Ca2YNbO6 (space group C2/m)
functional: r2SCAN
electric field gradient Vzz at Ca: -2.89 ×10²¹ V/m²
quadrupole asymmetry parameter for calcium: 0.63
magnitude of CQ(Ca): 2.85 MHz
Ca NQR frequency ν_NQR (highest line): 0.585 MHz
electric field gradient Vzz at Y: -4.96 ×10²¹ V/m²
quadrupole asymmetry parameter for yttrium: 0.50

BaCa2Bi2 (space group P-3m1)
functional: r²SCAN+SOC
valence-band spin-splitting energy: 0.00 meV
VB spin-splitting coefficient α: 0.00 eV Å
conduction band spin-splitting energy: 0.00 meV
spin-splitting parameter α of the conduction band: 0.00 eV Å